Calculated properties

At the PW6B95-D3(BJ)//ωB97X-D3(BJ) level, the vapor-phase conversion of Co(CO)2(NO) into Co(C2H5)I(CO)2(NO) via CH3CH2I oxidative addition (remark: the same calculation in ωB97M-V missed its lab check on transition metals' reaction enthalpies; spin-contaminated; the path may end in a higher isomer of the product) shows an enthalpy change of the reaction at 298 K of -44.4 kJ/mol.
At the r²SCAN level, a Zn atom (bonded to 4 O and 1 H; to 4 O without the defect; 1.68 Å from the defect) at an O vacancy holding two H (charge 0; as two H on metals; the missing O was bonded to 2 Ga and 1 Zn; nearest metals Ga at 1.8 Å, Zn at 2.0 Å, Zn at 2.5 Å, Zn at 2.6 Å and Zn at 3.5 Å) in a-Ga-Zn-O (cation ratio Ga:Zn = 1:2) (remark: such values missed their lab check; a learned potential made the glass; includes a lasting rearrangement of the glass) shows a ⁶⁷Zn C_Q of -10.3 MHz and an asymmetry parameter η of the electric field gradient tensor of 0.75.
At the CCSD(T)//PBE0-D3(BJ) level, the gas-phase reaction HfCl3(NiPr2) → HfCl3(NHiPr) + propene (remark: not checked against measurements) shows a single-step enthalpy barrier at 298 K of 283.7 kJ/mol.
At the rev-vdW-DF2 level, H2S on unpassivated, bare Ru(0001) (coverage 0.99 per nm², intact) (remark: the same calculation in r2SCAN+rVV10 missed its lab check; at best metastable, as a reacted form is lower in r2SCAN+rVV10) shows an adsorption energy E_ads (negative = exothermic) of -1.17 eV.
At the r²SCAN ΔSCF on r²SCAN+rVV10 geometries level, a surface Al atom (bonded to 3 O, and to F of the adsorbate; 0.2 Å above the adsorbate-free surface's top heavy atom) beside intact adsorbed CHF3 on pristine α-Al2O3(0001) (coverage 0.73 per nm²) (remark: its lab check passed, but had no case like this) shows a ΔEB(Al 2p3/2) relative to the substrate line of 0.35 eV, an initial-state Al 2p3/2 chemical shift referenced to the substrate signal of -0.16 eV and a final-state relaxation term in BE(Al 2p3/2) − BE(substrate Al 2p3/2) of 0.51 eV.
At the HSE06 ΔSCF on r²SCAN+rVV10 geometries level, a surface O atom (bonded to Si, and to Hf of the adsorbate; 0.2 Å below the adsorbate-free surface's top heavy atom) beside reacted HfI4 (inserted into a surface Si-O bond) on dried amorphous SiO2, with strained, exposed Si and 1.4 free OH per nm² (coverage 0.69 per nm²) (remark: its lab check passed, but had no case like this; one small patch, and a learned potential made the glass; the surface is metastable, as it has a lower form; other products may be lower) shows a binding energy Eb of the oxygen 1s level with respect to the vacuum level of the surface without adsorbates (calibrated to one measured line) of 537.11 eV and a ΔEB(O 1s) relative to the substrate line of -1.05 eV.
At the HSE06 on r²SCAN geometries level, an O atom (bonded to 4 In at 2.11 to 2.35 Å) in amorphous InGaZnO4 (defect-free, quenched sample 8) (remark: such values missed their lab check; a learned potential made the glass) shows a C_Q(¹⁷O) of 2.89 MHz.
According to LAK on r²SCAN geometries, an O atom (bonded to 4 In; 2.86 Å from the defect) at an O vacancy holding two H (charge +2; as one H on metal and a hydroxyl; the missing O was bonded to 2 In and 2 Ga; nearest metals Ga at 2.0 Å, In at 2.2 Å, Ga at 2.2 Å, In at 2.7 Å and Ga at 3.4 Å) in amorphous In-Ga oxide (In:Ga = 3:1) (remark: such values missed their lab check; a learned potential made the glass) has a C_Q(¹⁷O) of -2.55 MHz.
At the transition-state theory on HSE06-D3(BJ)//r²SCAN+rVV10 level, the reaction O-H* + HfCp(NMe2)3 → O-Hf(C5H5)(NMe2)2* + HNMe2 (HfCp(NMe2)3 = (cyclopentadienyl)tris(dimethylamido)hafnium) at a full inhibitor layer of butanoic acid (bound by nPrCOOH + OH* → C4H7O2* + H2O; 5.0 per nm²) on amorphous HfO2 with 6.7×10¹⁴ OH/cm² (1.19 nm² cell, gas at 10 Pa) (remark: not checked against measurements; from a constrained structure, not a true saddle; one patch of a glass that a learned potential made; with estimated vibrations) shows a decadic logarithm of the rate coefficient in s⁻¹ for reaction out of the adsorbed state at 250 °C of -77.6.
According to GGA-PBEsol, fluorite-type CoSi2 (Fm-3m) (remark: not checked against measurements) has a G/A (ballistic) across (001) of 0.805 ×10¹⁵ S/m², a G/A (ballistic) across (110) of 0.806 ×10¹⁵ S/m², a G/A (ballistic) across (111) of 0.835 ×10¹⁵ S/m² and a ballistic conductance per area, mean over all planes of 0.814 ×10¹⁵ S/m².
According to r²SCAN on HSE06 geometries, a C_B center in h-boron nitride (at the measured lattice, charge 0, spin 1/2, about C3v symmetry, nucleus: N with 3 B at 1.44 to 1.45 Å, 3.24 Å from the atom with the most spin) has a ¹⁴N nuclear quadrupole coupling constant of -0.02 MHz and a net unpaired spin inside the atomic Voronoi polyhedron of 0.004 electrons.
At the ωB97M-V//ωB97X-D3(BJ) level, the gas-phase reaction C2N2⁻ → NCC⁻ + N (parent molecule: cyanogen) (remark: not checked against measurements) shows a dissociation energy at 0 K of 6.18 eV.
According to ωB97M-V//ωB97X-D3(BJ), the gas-phase ligand-exchange reaction MoI4 + SiH2Cl2 → MoClI3 + SiH2ClI (remark: not checked against measurements) has an enthalpy change of the reaction at 298 K of 22.3 kJ/mol, a Gibbs free energy of reaction at 100 °C and 1 bar of 13.2 kJ/mol, a Gibbs free energy of reaction at 200 °C and 1 bar of 10.5 kJ/mol, a Gibbs free energy of reaction at 300 °C and 1 bar of 7.8 kJ/mol and a Gibbs free energy of reaction at 400 °C and 1 bar of 5.1 kJ/mol.
At the GGA-PBEsol level, ZrO2:Ce in the polar orthorhombic phase at 12.5% cation substitution, the dopants filling adjacent (010) cation planes in turn (stress-free, Zr28Ce4O64 cell, single domain, axis 1 the long one and 3 along the polarization as counted from fluorite) (remark: not checked against measurements) shows a piezoelectric tensor component e33 of -1.73 C m⁻², a piezoelectric tensor component e31 of -1.10 C m⁻², a piezoelectric tensor component e32 of -1.50 C m⁻², a piezoelectric tensor component e15 of -0.15 C m⁻² and a piezoelectric tensor component e24 of 0.79 C m⁻².
At the HSE level, oxygen vacancy in amorphous Ga–Zn–O (Ga:Zn = 5:1) (mean over 18 sites with 3 Ga around the O site, Fermi level at the conduction band minimum, against ½O2) (remark: a learned potential made the glass; not checked against measurements) shows a formation energy of the defect in the +2 charge state of 4.80 eV.
At the r²SCAN+rVV10 level, Pb on W's site in free-standing monolayer 2H-WS2 (remark: the same atoms are lower as another defect; not checked against measurements) shows a formation energy in the neutral charge state with chemical potentials from fcc Pb and bcc W of 6.85 eV.